GGA-PBEsol predicts that diffusion of the O interstitial or interstitialcy along the Σ7 (21-30) twin boundary in WC-type TaN (remark: not checked against measurements) has a segregation energy of the defect from the TaN lattice interior (negative = trapped at the boundary) of -4.01 eV.